First-principles data

Tl2SiTe3 (P21/c), temperature: 600, bands: hse06, carriers: electrons, doping: 19 / derived from AMSET without the carriers' screening of phonons (r2SCAN's bands fitted to HSE06's, with spin-orbit coupling), and from the phonons' Boltzmann equation (r2SCAN+rVV10) / figure of merit zT at 600 K and optimal electron doping, with κl scaled from its 300 K value: 1.29
Sn2Se3 (Pnma), temperature: 300 / derived from AMSET without the carriers' screening of phonons (r2SCAN's bands fitted to HSE06's, with spin-orbit coupling), and from the phonons' Boltzmann equation (r2SCAN+rVV10) / figure of merit zT at 600 K and optimal electron doping, with κl scaled from its 300 K value: 0.98
ordered Mg0.5Cd0.5Sb (P21/c, No. 14), temperature: 300 / derived from AMSET without the carriers' screening of phonons (r2SCAN's bands fitted to HSE06's, with spin-orbit coupling), and from the phonons' Boltzmann equation (r2SCAN+rVV10) / figure of merit zT at 600 K and optimal electron doping, with κl scaled from its 300 K value: 1.69
Cu3Ga3Hg2Si4Te16 (P-4, No. 81), temperature: 300 / derived from AMSET without the carriers' screening of phonons (r2SCAN's bands fitted to HSE06's, with spin-orbit coupling), and from the phonons' Boltzmann equation (r2SCAN) / figure of merit zT at 600 K and optimal electron doping, with κl scaled from its 300 K value: 0.49